one-shot HSE06 on r2SCAN+rVV10 orbitals and geometries run on slab model of the tetragonal Hf0.5Zr0.5O2 (100) surface (P42/nmc, free-standing, 8 cation layers), indexed with a = 3.6 Å, b = 3.6 Å, c = 5.2 Å, alternating Hf/Zr layers, no adsorbates (remark: not checked against measurements; it may have no barrier to the lower form; only metastable; the k-mesh can miss a band edge) finished: mean electron affinity χ of the two faces, referenced to the bulk conduction band minimum = 1.91 eV